First-principles data

Co1 In2 Mg6 [P-62m] by r²SCAN -> closest Mg–Co contact distance 2.64 Å, closest Mg–In contact distance 3.07 Å
Fr2K(CO3)2 [C2/m] by r²SCAN -> closest C–O contact distance 1.28 Å, closest K–O contact distance 2.71 Å, closest Fr–O contact distance 3.20 Å